Simulation summary

SevenNet-l3i5+D3(BJ) (machine-learned potential) gives Y₃AlN₄ (R3̄m) an atomic volume of 13 Å3/atom.